Simulation summary

Calculations on C₂H₅* → CH₃CH* + H* on Ir(100) with r2SCAN+rVV10//rev-vdW-DF2 (remark: the same calculation in rev-vdW-DF2 missed its lab check) yield an activation barrier from the adsorbed reactant of 0.05 eV.
Calculations on a C atom (in C12H33HfN4; bonded to 3 H and N; one of 4 alike) of reacted Hf(NEtMe)4 (turned into C12H33HfN4 (with H from the slab, on Ga and O)) on amorphous InGaZnO₄ bearing 6.9 OH groups per square nanometer (0.43 nm⁻² coverage) with r2SCAN ΔSCF on r2SCAN+rVV10 geometries (remark: not checked against measurements; one small patch, and a learned potential made the glass; the surface is metastable, as it has a lower form; other products may be lower) yield a core-level C 1s binding-energy shift (relative to C bonded to 3 H and N in gaseous Hf(NEtMe)4, a mean over 4 such atoms) of -0.72 eV, an initial-state part of the C 1s shift (relative to C bonded to 3 H and N in gaseous Hf(NEtMe)4, a mean over 4 such atoms) of 0.12 eV and a final-state (screening) part of the C 1s shift (relative to C bonded to 3 H and N in gaseous Hf(NEtMe)4, a mean over 4 such atoms) of -0.84 eV.
Calculations on the gas-phase dissociative ionization e⁻ + V(NtBu)H3 → V(NtBu)H2 + H⁺ + 2 e⁻ with PBE0-D3(BJ)//ωB97X-D3(BJ) (remark: not checked against measurements) yield a thermochemical threshold energy at 0 K of 15.78 eV.
Calculations on the gas-phase dissociative ionization e⁻ + GaMe3(thf) → GaMe3 + THF⁺ + 2 e⁻ (thf: tetrahydrofuran) with B2GP-PLYP-D3(BJ)//ωB97X-D3(BJ) (remark: not checked against measurements) yield a thermochemical threshold energy at 0 K of 10.00 eV.
With DD-PBE0, we obtain for O vacancy in amorphous In–Sn–O with a cation ratio In:Sn of 1:1 (remark: a learned potential made the glass; not checked against measurements; some of its traps are shallow in r2SCAN, and may ionise in a larger cell) a standard deviation over sites of the transition level (+2/0) of 0.37 eV, a standard deviation over sites of the transition level (+2/0, after any downhill hop at each charge) of 0.23 eV and a standard deviation over sites of the transition level (+2/0, with both charges kept at one site) of 0.27 eV.
With DFT-PBEsol, we obtain for the band of the O-H stretch of weakly hydrogen-bonded OH bonded to Si (the lower in wavenumber of 2 such; one mode per cell) at the reacting site before the step O-H* + Ir(EtCp)(cod) → O-Ir(cod)* + EtCpH (cod = 1,5-cyclooctadiene) on (101)-oriented alpha-cristobalite SiO₂ with 4.9 Q3 Si-OH surface sites per nm² (slab model with a cell area of 1.6 nm²) (remark: not checked against measurements) an infrared intensity (per cell, field normal to the surface) of 15 km/mol.
Calculations on the ligand-exchange pathway from Si(OCH₃)₄ + GeH₄ to SiH(OCH₃)₃ + GeH₃OCH₃ in the gas phase with CCSD(T)//ωB97X-D3(BJ) (remark: not checked against measurements) yield a reaction enthalpy at 298 K of 101.9 kJ/mol.
With rev-vdW-DF2//r2SCAN+rVV10, we obtain for the reaction Ti(NMe2)3* → Ti(NMe2)2* + NMe2* (further dissociation; following Ti(NMe2)4 → Ti(NMe2)3* + NMe2*; the grafted Ti is bonded to three Cu of the surface) on clean copper (111) surface (0.88 nm² simulation cell) (remark: not checked against measurements; a structure isn't fully relaxed; the saddle may be that of another motion) an activation barrier of 1.63 eV and a reverse barrier of 0.09 eV.
With rev-vdW-DF2, we obtain for the reaction MoH2Cp2* → MoHCp2* + H* on Si-terminated tetragonal MoSi2(112) precovered with 6.1 Cl per nm² (periodic surface cell of 1.65 square nanometres) (remark: the surface itself rearranges; the layer rearranges into a higher form than its reference, and a lower one may exist; the search may have missed a lower arrangement of the layer; may include a further rebuilding of the surface; getting through the layer probably has a higher barrier) a Mo-H distance in the transition state (breaking bond) of 2.21 Å, a magnitude of the transition state's imaginary frequency (rigid slab) of 633 cm-1, a net Bader charge on the adsorbate in the transition state of 0.39 e and a zero-point correction to the forward barrier of -0.08 eV.
Calculations on the aqueous [Au(C₃H₂O₄)₂]⁻ ion (square planar, singlet, ligand bound by 4 carboxyl O; ligand, in any protonation state: malonate) with ωB97M-V/SMD//B3LYP-D4 with no outer waters yield a Wiberg bond order from Au to the ligand's carboxyl O of 0.41.
With PW6B95-D3(BJ)//ωB97X-D3(BJ), we obtain for the gas-phase reaction of WCl₆ with Al(N(CH₃)₂)3 giving W(N(CH₃)₂)Cl₅ and Al(N(CH₃)₂)2Cl by ligand exchange (remark: not checked against measurements) a transition-state enthalpy at 298 K (relative to the separated reactants, singlet path, step 2 of 2) of -44.4 kJ/mol.
Calculations on the reaction Co(tmeda)Cl2* + Si* → Co(tmeda)Cl* + SiCl* on Si-terminated CoSi2(111) precovered with 16.1 Si per nm² (1.49 nm² cell, tmeda: tetramethylethylenediamine) with RPBE//rev-vdW-DF2 (remark: the barrier may be too low, as DFT didn't follow the whole path; the clean surface was searched harder than the layer; only an estimate, as no saddle converged; a reactant or product has no intact minimum; it binds differently on the clean surface) yield an energy of the transition state less that on the clean surface, both relative to the gas of 0.89 eV.
Calculations on [Pb(C₃H₂O₄)₂(H₂O)]²⁻ in aqueous solution (distorted seesaw, singlet, ligand bound by 3 carboxyl O; ligand, in any protonation state: malonate) with B3LYP-D4/C-PCM with no outer waters yield a O-H bond length of the most positive H of 0.969 Å, a zero-point energy of 342.5 kJ/mol and a coordination number of Pb of 4.
Calculations on the ligand transfer F* + AlCl(CH3)2 → CH3* + AlFCl(CH3), which hands CH3 to a top Al atom (originally bonded to 6 F; already with 2 CH3 in place of as many F) on six-coordinate site of α-AlF₃(011̄2) (in-plane supercell area: 1.92 nm2) with r2SCAN+rVV10 (remark: not checked against measurements; other bonds change too) yield a reaction energy (from the separated reactants to the separated products) of 0.71 eV, a reaction energy (from the separated reactants to the adsorbed products, before desorption) of -1.69 eV and a desorption energy of the gaseous product of 2.40 eV.
With ωB97M-V//ωB97X-D3(BJ), we obtain for the gas-phase dissociation ZrCl3(NiPr2) → ZrCl2(NiPr2) + Cl (remark: not checked against measurements) a bond dissociation energy at 0 K of 5.10 eV.
Calculations on the chlorine-on-oxygen substitutional defect in amorphous indium-gallium-zinc oxide (In:Ga:Zn molar ratio of 5:1:3) (site average) with HISS + transition-state theory with r2SCAN prefactors (remark: a learned potential made the glass; not checked against measurements; a lower hop is often missed; one hop doesn't show how mobile it is) yield a log10 of the lowest-barrier hop's rate per second (charge +1, Cl moves to another place, at 100 °C) of -4.4, a log10 of the lowest-barrier hop's rate per second (charge +1, Cl moves to another place, at 250 °C) of 0.6 and a log10 of the lowest-barrier hop's rate per second (charge +1, Cl moves to another place, at 400 °C) of 3.3.